Calculated properties

## InGaZnO₄ (amorphous, quench rate = 270 K/ps), Ga atom (neighbours O at 1.87, 1.88 and 1.91 Å; H at 1.52 Å; nearest metal Ga at 2.89 Å; 1.52 Å from the defect) at interstitial H (charge -1; as H on metal; nearest metals Ga at 1.5 Å, Zn at 2.5 Å, In at 2.6 Å, Zn at 2.9 Å and In at 3.3 Å)
HSE06 on r²SCAN geometries results
remark: such values missed their lab check; a learned potential made the glass; usually not the lowest form at this charge
⁷¹Ga NMR quadrupolar coupling parameter C_Q: -36.6 MHz
quadrupolar asymmetry parameter ηQ: 0.55